DFT results

hybrid DFT (HSE06) gives Al1 As3 B1 Ga1 In1 Sb1 (space group No. 6) a cell volume per atom of 22.9 Å^3/atom.
SCAN+rVV10 gives I4 Mg1 V1 (space group No. 166) a harmonic mean of the directional hole effective masses of 3.479 m_e and a maximum spin magnetic moment on a single atom of 2.681 μB.
DFT-PBEsol gives As4 Cd1 Mg1 Si2 (space group No. 82) (-1.2% uniaxial strain along [110]) (remark: doubtful) a direction-averaged optical dielectric constant of 11.78 and a n_∞ (orientational average) of 3.432.
DFT-PBEsol predicts that LaZnAs (space group P3m1) has a cell volume per atom of 22.0 Å^3/atom.
DFT (r2SCAN) predicts that GaAl3N3As (space group Pm) (-0.8% uniaxial strain along [100]) (remark: without LO-TO splitting) has a highest optical phonon frequency at Γ of 729 cm⁻¹.
DFT (r2SCAN) gives Cd5 Se8 Sn3 (space group No. 166) (-3% biaxial strain in the (0001) plane) a cell volume per atom of 23.8 Å^3/atom.
DFT (LDA) predicts that Rh1 Sc1 Zn2 (space group No. 139) has an E_form of -0.63 eV per atom.
MACE-MPA-0 (machine-learned potential) gives Ir1 Li1 P1 Sc1 (space group No. 216) (remark: without LO-TO splitting) a highest optical phonon frequency at Γ of 348 cm⁻¹.